| compound | system | functional | remark | site-projected s spin magnetisation (PAW sphere) [electrons] | α minus β p-electron population in the atom's PAW sphere [electrons] |
|---|---|---|---|---|---|
| amorphous InGaZnO<sub>4</sub> with a low mass density of 5.24 g cm⁻³ | O atom (neighbours Zn at 1.97 Å (which has 4 O), Zn at 1.98 Å (4 O), In at 2.16 Å (6 O), In at 2.18 Å (5 O); 3.59 Å from the defect) at an O vacancy (charge +1; the missing O was bonded to 2 In and 1 Zn; nearest metals In at 2.0 Å, In at 2.0 Å, Zn at 2.2 Å, Zn at 3.1 Å and Ga at 3.1 Å) | LAK on r2SCAN geometries | a learned potential made the glass; this form is never the stable one in HSE06 | 0.006 | 0.041 |